1. amorphous InGaZnO4 generated with a cooling rate of 270 K/ps, H atom (neighbours Ga at 1.65 Å (which has 3 O), In at 2.05 Å (5 O); nearest O at 2.69 and 2.79 Å) at an O vacancy holding two H (charge +2; as one H on metal and a hydroxyl; the missing O was bonded to 1 In, 1 Ga and 2 Zn; nearest metals Ga at 1.8 Å, In at 2.1 Å, Zn at 2.4 Å, Zn at 2.5 Å and In at 3.5 Å): HSE06 on r2SCAN geometries (remark: such values missed their lab check, which had only other elements; a learned potential made the glass) ²H C_Q 0.076 MHz, EFG asymmetry parameter η 0.12